DFT results

PBEsol run on scandium sulfide (Sc5S6) (C2/m, monoclinic), point defect In_Sc (site 3 of 3), on 1 of 15 sublattice sites finished: substitution energy = 4.4 eV